First-principles data

1. pristine AlN(10$\bar{1}$0), surface Al atom (bonded to 3 N, and to N of the adsorbate; 0.1 Å below the adsorbate-free surface's top heavy atom) beside intact adsorbed aniline, at a coverage of 1.08/nm²: r2SCAN+rVV10 minimum bond distance r$_{min}$(Al–N) 1.79 Å, d$_{max}$(Al–N) 1.87 Å, d(Al–N_ads) 2.03 Å